TiSn2S3Se3 [P3m1] by PBEsol+DMFT -> largest long-lived d-shell local moment in the paramagnetic state 0.028 μB, largest instantaneous d-electron local moment 1.431 μB
trigonal C₄GeHf₂Ti [P3m1], on the lattice of Hf2TiSiC4 by PBEsol+DMFT -> largest long-lived d-shell local moment in the paramagnetic state 0.038 μB, largest instantaneous d-electron local moment 1.465 μB
hexagonal NbNiP₂ [P6₃/mmc], on the lattice of NiMoP2 by PBEsol+DMFT -> largest long-lived d-shell local moment in the paramagnetic state 0.047 μB, largest instantaneous d-electron local moment 1.708 μB, quasiparticle mass enhancement 1.102
cubic CoMn [Pm3̄m] by PBEsol+DMFT -> largest long-lived d-shell local moment in the paramagnetic state 3.241 μB, largest instantaneous d-electron local moment 3.472 μB
cubic Au₂GaMn [Fm3̄m], +2.4% uniaxial strain along [110], other dimensions held by PBEsol+DMFT -> largest long-lived d-shell local moment in the paramagnetic state 3.836 μB, largest instantaneous d-electron local moment 3.925 μB
Heusler Co₂FeGe [Fm3̄m], -1.2% uniaxial strain along [110] by PBEsol+DMFT -> largest long-lived d-shell local moment in the paramagnetic state 2.558 μB, largest instantaneous d-electron local moment 2.750 μB
cubic perovskite BaFeO₃, +2.4% biaxial strain in the (111) plane, other dimensions held by PBEsol+DMFT -> largest long-lived d-shell local moment in the paramagnetic state 3.877 μB, largest instantaneous d-electron local moment 4.024 μB
B19 TiAu [Pmma], +1.5% biaxial strain in the (001) plane by PBEsol+DMFT -> largest long-lived d-shell local moment in the paramagnetic state 0.610 μB, largest instantaneous d-electron local moment 1.752 μB, quasiparticle mass enhancement 1.650
orthorhombic ordered Zn₀.₅Cd₀.₅Cu₂O₃ [Pmm2] by PBEsol+DMFT -> largest long-lived d-shell local moment in the paramagnetic state 0.838 μB, largest instantaneous d-electron local moment 0.935 μB
tetragonal Pd₂V₃ [I4/mmm] by PBEsol+DMFT -> largest long-lived d-shell local moment in the paramagnetic state 0.267 μB, largest instantaneous d-electron local moment 1.929 μB, quasiparticle mass enhancement 1.270
orthorhombic Au₅Ti [Cmmm], at 20 GPa by PBEsol+DMFT -> largest long-lived d-shell local moment in the paramagnetic state 0.596 μB, largest instantaneous d-electron local moment 1.713 μB, quasiparticle mass enhancement 1.430
C15 TaV₂ [Fd3̄m], -1.6% biaxial strain in the (111) plane by PBEsol+DMFT -> largest long-lived d-shell local moment in the paramagnetic state 0.217 μB, largest instantaneous d-electron local moment 1.872 μB, quasiparticle mass enhancement 1.174
rhombohedral CoPtSi₄ [R3̄m] by PBEsol+DMFT -> largest long-lived d-shell local moment in the paramagnetic state 0.024 μB, largest instantaneous d-electron local moment 1.282 μB, quasiparticle mass enhancement 1.041
half-Heusler BiCoHf [F4̄3m] by PBEsol+DMFT -> largest long-lived d-shell local moment in the paramagnetic state 0.000 μB, largest instantaneous d-electron local moment 1.342 μB
tetragonal NiPtSi₂ [P4mm] by PBEsol+DMFT -> largest long-lived d-shell local moment in the paramagnetic state 0.031 μB, largest instantaneous d-electron local moment 0.972 μB, quasiparticle mass enhancement 1.069
tetragonal HfLaPd₂ [P4/mmm] by PBEsol+DMFT -> largest long-lived d-shell local moment in the paramagnetic state 0.026 μB, largest instantaneous d-electron local moment 0.794 μB, quasiparticle mass enhancement 1.006